First-principles data

a thermal average over PBEsol's bands (fitted to HSE06's, with spin-orbit coupling) run on wurtzite BAs, carriers: holes finished: holes' conductivity mass on HSE06's bands = 0.355 mₑ